At the r2SCAN+rVV10 level, the (110) surface of Zn4TeSe3 (P-43m) (ending in Zn2TeSe over Zn2Se2, from the bulk band edges) shows an ionization energy of 5.77 eV.
According to r²SCAN, a (0001)-oriented delta-Pd2Al3 surface (P-3m1, no. 164) (outermost layer Al, subsurface Pd) has an outer atoms move out from slab middle (Al) of -0.09 Å.